DFT results

Task: estimate the PBEsol on HSE06 geometries result for C on N's site next to a vacancy of Al in wurtzite AlN (P63mc) (charge -1, spin 1/2, about Cs symmetry, nucleus: Al with 4 N at 1.87 to 1.89 Å, 1.87 Å from the atom with the most spin, mean of 2 alike) (remark: this charge is never the stable one).
Answer: quadrupole coupling constant CQ(²⁷Al) -3.67 MHz and spin density integrated over the atom's Voronoi cell 0.001 electrons